Computed values

gaseous V(OMe), name: methoxovanadium / binary-encounter-Bethe (BEB) theory on Hartree-Fock orbitals with an ωB97M-V threshold (remark: not checked against measurements; Hartree-Fock's electronic state may differ from DFT's) / total electron-impact ionization cross section at 8 eV 0.427 Å² / total electron-impact ionization cross section at 10 eV 0.988 Å² / total electron-impact ionization cross section at 12 eV 1.53 Å² / total electron-impact ionization cross section at 15 eV 2.53 Å² / total electron-impact ionization cross section at 20 eV 4.19 Å² / total electron-impact ionization cross section at 30 eV 6.41 Å²
gaseous BCl2(PH3), name: dichloro(phosphine)boron / binary-encounter-Bethe (BEB) theory on Hartree-Fock orbitals with an ωB97M-V threshold (remark: not checked against measurements) / total electron-impact ionization cross section at 8 eV 0.323 Å² / total electron-impact ionization cross section at 10 eV 0.736 Å² / total electron-impact ionization cross section at 12 eV 1.10 Å² / total electron-impact ionization cross section at 15 eV 2.52 Å² / total electron-impact ionization cross section at 20 eV 5.54 Å² / total electron-impact ionization cross section at 30 eV 9.61 Å²
gaseous Ru(EtCp)Me, name: (ethylcyclopentadienyl)(methyl)ruthenium / binary-encounter-Bethe (BEB) theory on Hartree-Fock orbitals with an ωB97M-V threshold (remark: not checked against measurements; Hartree-Fock's electronic state may differ from DFT's) / total electron-impact ionization cross section at 8 eV 0.252 Å² / total electron-impact ionization cross section at 10 eV 0.869 Å² / total electron-impact ionization cross section at 12 eV 2.19 Å² / total electron-impact ionization cross section at 15 eV 4.69 Å² / total electron-impact ionization cross section at 20 eV 9.96 Å² / total electron-impact ionization cross section at 30 eV 17.6 Å²
gaseous ZrCp2, name: bis(cyclopentadienyl)zirconium / binary-encounter-Bethe (BEB) theory on Hartree-Fock orbitals with an ωB97M-V threshold (remark: not checked against measurements; Hartree-Fock's electronic state may differ from DFT's) / total electron-impact ionization cross section at 8 eV 1.18 Å² / total electron-impact ionization cross section at 10 eV 2.70 Å² / total electron-impact ionization cross section at 12 eV 4.80 Å² / total electron-impact ionization cross section at 15 eV 7.59 Å² / total electron-impact ionization cross section at 20 eV 13.0 Å² / total electron-impact ionization cross section at 30 eV 20.7 Å²
gaseous MoCl(OEt), name: chloro(ethoxo)molybdenum / binary-encounter-Bethe (BEB) theory on Hartree-Fock orbitals with an ωB97M-V threshold (remark: not checked against measurements; Hartree-Fock's electronic state may differ from DFT's) / total electron-impact ionization cross section at 8 eV 0.0222 Å² / total electron-impact ionization cross section at 10 eV 0.243 Å² / total electron-impact ionization cross section at 12 eV 0.633 Å² / total electron-impact ionization cross section at 15 eV 2.21 Å² / total electron-impact ionization cross section at 20 eV 5.42 Å² / total electron-impact ionization cross section at 30 eV 9.95 Å²
gaseous Ru(allyl)2, name: bis(allyl)ruthenium / binary-encounter-Bethe (BEB) theory on Hartree-Fock orbitals with an ωB97M-V threshold (remark: not checked against measurements; Hartree-Fock's electronic state may differ from DFT's; a ground state's spin is unsure) / total electron-impact ionization cross section at 8 eV 0.293 Å² / total electron-impact ionization cross section at 10 eV 0.976 Å² / total electron-impact ionization cross section at 12 eV 2.33 Å² / total electron-impact ionization cross section at 15 eV 4.71 Å² / total electron-impact ionization cross section at 20 eV 9.15 Å² / total electron-impact ionization cross section at 30 eV 15.5 Å²
gaseous SiH2(NsBu2), name: (di-sec-butylamido)dihydridosilicon / binary-encounter-Bethe (BEB) theory on Hartree-Fock orbitals with an ωB97M-V threshold (remark: not checked against measurements) / total electron-impact ionization cross section at 8 eV 0.277 Å² / total electron-impact ionization cross section at 10 eV 0.696 Å² / total electron-impact ionization cross section at 12 eV 1.22 Å² / total electron-impact ionization cross section at 15 eV 3.29 Å² / total electron-impact ionization cross section at 20 eV 9.09 Å² / total electron-impact ionization cross section at 30 eV 17.9 Å²
gaseous MoCl(NCMe)2, name: bis(acetonitrile)chloromolybdenum / binary-encounter-Bethe (BEB) theory on Hartree-Fock orbitals with an ωB97M-V threshold (remark: not checked against measurements; Hartree-Fock's electronic state may differ from DFT's) / total electron-impact ionization cross section at 8 eV 0.449 Å² / total electron-impact ionization cross section at 10 eV 1.28 Å² / total electron-impact ionization cross section at 12 eV 2.68 Å² / total electron-impact ionization cross section at 15 eV 5.22 Å² / total electron-impact ionization cross section at 20 eV 9.60 Å² / total electron-impact ionization cross section at 30 eV 15.9 Å²
gaseous ZrClI, name: chloroiodozirconium / binary-encounter-Bethe (BEB) theory on Hartree-Fock orbitals with an ωB97M-V threshold (remark: not checked against measurements; its ionization threshold is unsure; Hartree-Fock's electronic state may differ from DFT's) / total electron-impact ionization cross section at 8 eV 0.115 Å² / total electron-impact ionization cross section at 10 eV 0.495 Å² / total electron-impact ionization cross section at 12 eV 1.61 Å² / total electron-impact ionization cross section at 15 eV 4.07 Å² / total electron-impact ionization cross section at 20 eV 7.48 Å² / total electron-impact ionization cross section at 30 eV 11.1 Å²
gaseous MoMe5, name: pentamethylmolybdenum / binary-encounter-Bethe (BEB) theory on Hartree-Fock orbitals with an ωB97M-V threshold (remark: not checked against measurements; Hartree-Fock's electronic state may differ from DFT's) / total electron-impact ionization cross section at 8 eV 0.0881 Å² / total electron-impact ionization cross section at 10 eV 0.297 Å² / total electron-impact ionization cross section at 12 eV 0.985 Å² / total electron-impact ionization cross section at 15 eV 2.96 Å² / total electron-impact ionization cross section at 20 eV 7.86 Å² / total electron-impact ionization cross section at 30 eV 14.5 Å²
gaseous ScS, name: scandium monosulfide / binary-encounter-Bethe (BEB) theory on Hartree-Fock orbitals with an ωB97M-V threshold (remark: not checked against measurements; Hartree-Fock's electronic state may differ from DFT's) / total electron-impact ionization cross section at 8 eV 0.426 Å² / total electron-impact ionization cross section at 10 eV 1.48 Å² / total electron-impact ionization cross section at 12 eV 3.12 Å² / total electron-impact ionization cross section at 15 eV 5.09 Å² / total electron-impact ionization cross section at 20 eV 7.21 Å² / total electron-impact ionization cross section at 30 eV 9.22 Å²
gaseous Mn(iPr-amd), name: (N,N'-diisopropylacetamidinato)manganese / binary-encounter-Bethe (BEB) theory on Hartree-Fock orbitals with an ωB97M-V threshold (remark: not checked against measurements; Hartree-Fock's electronic state may differ from DFT's) / total electron-impact ionization cross section at 8 eV 0.729 Å² / total electron-impact ionization cross section at 10 eV 1.57 Å² / total electron-impact ionization cross section at 12 eV 2.41 Å² / total electron-impact ionization cross section at 15 eV 4.56 Å² / total electron-impact ionization cross section at 20 eV 10.1 Å² / total electron-impact ionization cross section at 30 eV 18.4 Å²
gaseous ZrF(NH2), name: amidofluorozirconium / binary-encounter-Bethe (BEB) theory on Hartree-Fock orbitals with an ωB97M-V threshold (remark: not checked against measurements; Hartree-Fock's electronic state may differ from DFT's; a ground state's spin is unsure) / total electron-impact ionization cross section at 8 eV 0.418 Å² / total electron-impact ionization cross section at 10 eV 1.07 Å² / total electron-impact ionization cross section at 12 eV 1.76 Å² / total electron-impact ionization cross section at 15 eV 2.72 Å² / total electron-impact ionization cross section at 20 eV 4.29 Å² / total electron-impact ionization cross section at 30 eV 6.40 Å²
gaseous Si(OEt), name: ethoxosilicon / binary-encounter-Bethe (BEB) theory on Hartree-Fock orbitals with an ωB97M-V threshold (remark: not checked against measurements) / total electron-impact ionization cross section at 8 eV 0.470 Å² / total electron-impact ionization cross section at 10 eV 1.01 Å² / total electron-impact ionization cross section at 12 eV 1.51 Å² / total electron-impact ionization cross section at 15 eV 2.53 Å² / total electron-impact ionization cross section at 20 eV 4.64 Å² / total electron-impact ionization cross section at 30 eV 7.69 Å²
gaseous GaEt, name: ethylgallium / binary-encounter-Bethe (BEB) theory on Hartree-Fock orbitals with an ωB97M-V threshold (remark: not checked against measurements) / total electron-impact ionization cross section at 8 eV 0.116 Å² / total electron-impact ionization cross section at 10 eV 0.723 Å² / total electron-impact ionization cross section at 12 eV 1.26 Å² / total electron-impact ionization cross section at 15 eV 2.32 Å² / total electron-impact ionization cross section at 20 eV 4.40 Å² / total electron-impact ionization cross section at 30 eV 7.08 Å²
gaseous Ni(C2Me2)(CO)3, name: (2-butyne)tricarbonylnickel / binary-encounter-Bethe (BEB) theory on Hartree-Fock orbitals with an ωB97M-V threshold (remark: not checked against measurements; its ionization threshold is unsure; Hartree-Fock's electronic state may differ from DFT's) / total electron-impact ionization cross section at 8 eV 0.0688 Å² / total electron-impact ionization cross section at 10 eV 0.293 Å² / total electron-impact ionization cross section at 12 eV 0.749 Å² / total electron-impact ionization cross section at 15 eV 1.65 Å² / total electron-impact ionization cross section at 20 eV 4.37 Å² / total electron-impact ionization cross section at 30 eV 10.3 Å²
gaseous GaMe(NMe2)2, name: bis(dimethylamido)(methyl)gallium / binary-encounter-Bethe (BEB) theory on Hartree-Fock orbitals with an ωB97M-V threshold (remark: not checked against measurements) / total electron-impact ionization cross section at 8 eV 0.0711 Å² / total electron-impact ionization cross section at 10 eV 0.554 Å² / total electron-impact ionization cross section at 12 eV 1.27 Å² / total electron-impact ionization cross section at 15 eV 2.91 Å² / total electron-impact ionization cross section at 20 eV 7.40 Å² / total electron-impact ionization cross section at 30 eV 14.2 Å²
gaseous GeH(NMe2)2, name: bis(dimethylamido)hydridogermanium / binary-encounter-Bethe (BEB) theory on Hartree-Fock orbitals with an ωB97M-V threshold (remark: not checked against measurements) / total electron-impact ionization cross section at 8 eV 0.220 Å² / total electron-impact ionization cross section at 10 eV 0.681 Å² / total electron-impact ionization cross section at 12 eV 1.43 Å² / total electron-impact ionization cross section at 15 eV 3.04 Å² / total electron-impact ionization cross section at 20 eV 7.04 Å² / total electron-impact ionization cross section at 30 eV 13.2 Å²
gaseous Al(MeCp)Me, name: methyl(methylcyclopentadienyl)aluminium / binary-encounter-Bethe (BEB) theory on Hartree-Fock orbitals with an ωB97M-V threshold (remark: not checked against measurements) / total electron-impact ionization cross section at 8 eV 0.674 Å² / total electron-impact ionization cross section at 10 eV 1.51 Å² / total electron-impact ionization cross section at 12 eV 2.71 Å² / total electron-impact ionization cross section at 15 eV 4.63 Å² / total electron-impact ionization cross section at 20 eV 8.79 Å² / total electron-impact ionization cross section at 30 eV 14.7 Å²
gaseous SiCl(NH2)2, name: diamidochlorosilicon / binary-encounter-Bethe (BEB) theory on Hartree-Fock orbitals with an ωB97M-V threshold (remark: not checked against measurements) / total electron-impact ionization cross section at 8 eV 0.0476 Å² / total electron-impact ionization cross section at 10 eV 0.346 Å² / total electron-impact ionization cross section at 12 eV 0.690 Å² / total electron-impact ionization cross section at 15 eV 1.93 Å² / total electron-impact ionization cross section at 20 eV 4.31 Å² / total electron-impact ionization cross section at 30 eV 7.79 Å²
gaseous Co(CO)2(NO)(N2), name: dicarbonyl(dinitrogen)(nitrosyl)cobalt / binary-encounter-Bethe (BEB) theory on Hartree-Fock orbitals with an ωB97M-V threshold (remark: not checked against measurements; its ionization threshold is unsure; Hartree-Fock's electronic state may differ from DFT's; spin-contaminated) / total electron-impact ionization cross section at 8 eV 0.00886 Å² / total electron-impact ionization cross section at 10 eV 0.222 Å² / total electron-impact ionization cross section at 12 eV 0.549 Å² / total electron-impact ionization cross section at 15 eV 1.06 Å² / total electron-impact ionization cross section at 20 eV 2.40 Å² / total electron-impact ionization cross section at 30 eV 6.15 Å²
gaseous MoS, name: molybdenum monosulfide / binary-encounter-Bethe (BEB) theory on Hartree-Fock orbitals with an ωB97M-V threshold (remark: not checked against measurements; its ionization threshold is unsure; Hartree-Fock's electronic state may differ from DFT's) / total electron-impact ionization cross section at 8 eV 0.0906 Å² / total electron-impact ionization cross section at 10 eV 0.692 Å² / total electron-impact ionization cross section at 12 eV 1.67 Å² / total electron-impact ionization cross section at 15 eV 3.53 Å² / total electron-impact ionization cross section at 20 eV 5.81 Å² / total electron-impact ionization cross section at 30 eV 8.27 Å²
gaseous BH2(OH2), name: aquadihydridoboron / binary-encounter-Bethe (BEB) theory on Hartree-Fock orbitals with an ωB97M-V threshold (remark: not checked against measurements) / total electron-impact ionization cross section at 8 eV 0.326 Å² / total electron-impact ionization cross section at 10 eV 0.753 Å² / total electron-impact ionization cross section at 12 eV 1.09 Å² / total electron-impact ionization cross section at 15 eV 1.72 Å² / total electron-impact ionization cross section at 20 eV 2.79 Å² / total electron-impact ionization cross section at 30 eV 4.36 Å²
gaseous In(EtCp)Me2, name: (ethylcyclopentadienyl)dimethylindium / binary-encounter-Bethe (BEB) theory on Hartree-Fock orbitals with an ωB97M-V threshold (remark: not checked against measurements) / total electron-impact ionization cross section at 8 eV 0.0684 Å² / total electron-impact ionization cross section at 10 eV 1.01 Å² / total electron-impact ionization cross section at 12 eV 2.20 Å² / total electron-impact ionization cross section at 15 eV 4.48 Å² / total electron-impact ionization cross section at 20 eV 10.1 Å² / total electron-impact ionization cross section at 30 eV 18.1 Å²
gaseous Nb(SH)4, name: tetrakis(sulfanyl)niobium / binary-encounter-Bethe (BEB) theory on Hartree-Fock orbitals with an ωB97M-V threshold (remark: not checked against measurements; Hartree-Fock's electronic state may differ from DFT's) / total electron-impact ionization cross section at 8 eV 0.0154 Å² / total electron-impact ionization cross section at 10 eV 0.329 Å² / total electron-impact ionization cross section at 12 eV 1.18 Å² / total electron-impact ionization cross section at 15 eV 4.17 Å² / total electron-impact ionization cross section at 20 eV 9.23 Å² / total electron-impact ionization cross section at 30 eV 15.2 Å²
gaseous LuMe2, name: dimethyllutetium / binary-encounter-Bethe (BEB) theory on Hartree-Fock orbitals with an ωB97M-V threshold (remark: not checked against measurements; Hartree-Fock's electronic state may differ from DFT's) / total electron-impact ionization cross section at 8 eV 0.599 Å² / total electron-impact ionization cross section at 10 eV 1.15 Å² / total electron-impact ionization cross section at 12 eV 1.97 Å² / total electron-impact ionization cross section at 15 eV 3.32 Å² / total electron-impact ionization cross section at 20 eV 5.83 Å² / total electron-impact ionization cross section at 30 eV 8.74 Å²
gaseous P(OMe)2, name: dimethoxophosphorus / binary-encounter-Bethe (BEB) theory on Hartree-Fock orbitals with an ωB97M-V threshold (remark: not checked against measurements) / total electron-impact ionization cross section at 8 eV 0.0783 Å² / total electron-impact ionization cross section at 10 eV 0.373 Å² / total electron-impact ionization cross section at 12 eV 0.682 Å² / total electron-impact ionization cross section at 15 eV 1.52 Å² / total electron-impact ionization cross section at 20 eV 3.57 Å² / total electron-impact ionization cross section at 30 eV 7.17 Å²
gaseous CaO, name: calcium monoxide / binary-encounter-Bethe (BEB) theory on Hartree-Fock orbitals with an ωB97M-V threshold (remark: not checked against measurements) / total electron-impact ionization cross section at 8 eV 0.701 Å² / total electron-impact ionization cross section at 10 eV 2.03 Å² / total electron-impact ionization cross section at 12 eV 3.17 Å² / total electron-impact ionization cross section at 15 eV 4.50 Å² / total electron-impact ionization cross section at 20 eV 5.98 Å² / total electron-impact ionization cross section at 30 eV 7.47 Å²
gaseous ZrCpCl, name: chloro(cyclopentadienyl)zirconium / binary-encounter-Bethe (BEB) theory on Hartree-Fock orbitals with an ωB97M-V threshold (remark: not checked against measurements; Hartree-Fock's electronic state may differ from DFT's) / total electron-impact ionization cross section at 8 eV 0.450 Å² / total electron-impact ionization cross section at 10 eV 1.15 Å² / total electron-impact ionization cross section at 12 eV 2.36 Å² / total electron-impact ionization cross section at 15 eV 4.71 Å² / total electron-impact ionization cross section at 20 eV 8.71 Å² / total electron-impact ionization cross section at 30 eV 14.0 Å²
gaseous MnMe, name: methylmanganese / binary-encounter-Bethe (BEB) theory on Hartree-Fock orbitals with an ωB97M-V threshold (remark: not checked against measurements; Hartree-Fock's electronic state may differ from DFT's; a ground state's spin is unsure) / total electron-impact ionization cross section at 8 eV 0.332 Å² / total electron-impact ionization cross section at 10 eV 0.812 Å² / total electron-impact ionization cross section at 12 eV 1.44 Å² / total electron-impact ionization cross section at 15 eV 2.42 Å² / total electron-impact ionization cross section at 20 eV 4.01 Å² / total electron-impact ionization cross section at 30 eV 5.94 Å²
gaseous NbO(NH2), name: amidooxoniobium / binary-encounter-Bethe (BEB) theory on Hartree-Fock orbitals with an ωB97M-V threshold (remark: not checked against measurements; Hartree-Fock's electronic state may differ from DFT's) / total electron-impact ionization cross section at 8 eV 0.182 Å² / total electron-impact ionization cross section at 10 eV 0.585 Å² / total electron-impact ionization cross section at 12 eV 1.08 Å² / total electron-impact ionization cross section at 15 eV 2.12 Å² / total electron-impact ionization cross section at 20 eV 3.99 Å² / total electron-impact ionization cross section at 30 eV 6.41 Å²
gaseous GaMe(Me-amd), name: (N,N'-dimethylacetamidinato)(methyl)gallium / binary-encounter-Bethe (BEB) theory on Hartree-Fock orbitals with an ωB97M-V threshold (remark: not checked against measurements) / total electron-impact ionization cross section at 8 eV 0.391 Å² / total electron-impact ionization cross section at 10 eV 0.977 Å² / total electron-impact ionization cross section at 12 eV 1.77 Å² / total electron-impact ionization cross section at 15 eV 3.38 Å² / total electron-impact ionization cross section at 20 eV 7.42 Å² / total electron-impact ionization cross section at 30 eV 13.5 Å²